Computed values

SiH2(OCH3)2 + H2 → SiH3OCH3 + CH3OH protolysis transition state in the gas phase, along the singlet reaction coordinate; ωB97X-D3(BJ); H-O distance (forming bond): 1.10 angstrom; Mayer bond order (MBO) of the H–O bond being formed: 0.56
α-cristobalite SiO2(101) with 4.9 single silanols per nm², band of the symmetric Si-O stretch of O bonded to two Si (mixed with the Si-C stretch of CH2 bonded to C and Si; skeletal bend at Si bonded to C and three O; one mode per cell) at the reacting site after the step O-H* + Si(nPr)(OMe)3 → O-Si(nPr)(OMe)2* + MeOH, 1.6 nm² cell; PBEsol (remark: not checked against measurements; the product may have lower forms; less sure, as it couples to atoms that were held; rough, from few k-points); integrated IR absorption intensity per cell, summed over both in-plane polarisations: 68 km/mol
diffusion of the O vacancy along the (100) twin boundary in monoclinic ZrO2, charge 0; r²SCAN (remark: this method missed its lab check; not relaxed in its magnetic state); segregation energy relative to the same defect in bulk ZrO2 (negative = favourable): 0.04 eV
LaF3(0001) slab, ligand transfer F* + Al(CH3)3 → CH3* + AlF(CH3)2, which hands CH3 to a top La atom (originally bonded to 9 F; already with 1 CH3 in place of as many F), 1.33 nm² surface cell; RPBE//r²SCAN+rVV10 (remark: r2SCAN+rVV10 missed its lab check on barriers; a higher saddle may lie on the way; a lower path may exist); activation energy E_a, referenced to the adsorbed state: 1.56 eV; energy of the TS referenced to the separated reactants: 1.45 eV; transition-state energy relative to the adsorbed products: 0.42 eV
parallel bilayer of GaSe-type InTe with its upper layer shifted 1/6 of the cell's long diagonal from AbbA AbbA stacking, sites lettered from the bottom, anions in capitals, AbbA BccB is at 1/3; r²SCAN+rVV10 (remark: not checked against measurements); E − E(AbbA BccB): 63.61 meV per unit cell; d_int (distance between the layers' facing atomic planes): 3.893 angstrom; electrostatic potential jump from the vacuum below to the vacuum above: -4.7 mV
bcc Mo Σ3 (112)[1-10] symmetric tilt grain boundary containing La solute, areal solute density 1/0.73 nm⁻²; PBEsol (remark: the same calculation in r2SCAN missed its lab check); segregation energy at the most stable site, relative to a substitutional site in bulk Mo (negative = favorable segregation): -0.43 eV
ordered Hf0.5Zr0.5O2 (space group Pc), Ti_{Hf}–C_{O} pair, polar orthorhombic phase, Hf and Zr in alternate (001) planes, charge +1, spin 1/2, on the O site with 2 Hf and 1 Zr at a mean 2.11 Å, about C1 symmetry, nucleus: O with 2 Zr at 2.00 to 2.08 Å and 1 Ti at 2.33 Å, 2.64 Å from the atom with the most spin; PBEsol on HSE06 geometries (remark: this charge is never the stable one); Fermi contact hyperfine coupling a_iso of ¹⁷O: -11.3 MHz; ¹⁷O anisotropic hfi parameter (A∥ − a)/2: -4.32 MHz; Voronoi spin population of the atom: 0.032 electrons
ordered Ga0.25Al0.75P (space group P-43m), Sn_{Ga} center, atomically ordered alloy; DD-RSH-CAM (remark: this charge state isn't settled); d_min(Sn–P), q = +1: 2.49 angstrom; distance of the Sn atom from the lattice site, charge +1: 0.00 angstrom; d_min(Sn–P), q = 0: 2.51 angstrom; distance of the Sn atom from the lattice site, charge 0: 0.03 angstrom
beta-Si3N4, Bi_{Si} center, charge 0, spin 1/2, about Cs symmetry, nucleus: Si with 4 N at 1.71 to 1.73 Å, 4.22 Å from the atom with the most spin, mean of 2 alike; r²SCAN on HSE06 geometries (remark: this charge is never the stable one; the isotropic part lacks core polarization); isotropic hyperfine interaction with the ²⁹Si nucleus: -6.89 MHz; axial component b of the ²⁹Si hyperfine tensor (A∥ = a + 2b): -0.48 MHz
amorphous In-Ga-Zn-O (In:Ga:Zn = 4:1:1), O atom (bonded to 2 In, 1 Ga and 1 Zn; 3.59 Å from the defect) at interstitial H (charge -1; as H on metal; nearest metals In at 1.9 Å, In at 2.0 Å, In at 2.7 Å, In at 2.9 Å and In at 3.5 Å); HSE06 on r²SCAN geometries (remark: such values missed their lab check; a learned potential made the glass; usually not the lowest form at this charge); ¹⁷O C_Q: -2.40 MHz
germanium vacancy close to the interface between SiO2 and Si0.75Ge0.25(001) strained to the Si lattice constant, E_F at the VBM of Si0.75Ge0.25, vs. Ge, 2.1 Å into the Si0.75Ge0.25 from interface 1, site bonded to 1 Ge + 3 Si; HISS (remark: one site in one model; the defect moves or rebonds away from this site; includes a wider rearrangement of the stack; its rebonding leaves an atom further out short of a bond; not checked against measurements); defect formation energy in charge state +1: 2.20 eV; defect formation energy in charge state -1: 2.81 eV
monoclinic HfO2 (space group P21/c), S_{O}–Ba_{Hf} pair, charge +2, on the O site with 3 Hf at 2.04 to 2.14 Å, atom: O with 1 S at 1.65 Å, 2 Hf at 2.13 to 2.31 Å and 1 Ba at 2.57 Å, 1.6 Å from the defect; r²SCAN; O Bader charge q (ground state): -1.27 e; defect-induced change in the Bader charge on oxygen: 0.02 e